Computed values

We ran mBJ on MgCd$_2$ZnO$_4$ (magnesium cadmium zinc oxide) (R3m, #160) and found that its harmonic mean of the directional hole effective masses is 1.386 mₑ.
When Pb$_3$HgSTe$_3$ (R3m, #160) is calculated with mTASK, the harmonic mean of the directional hole effective masses is 0.571 mₑ.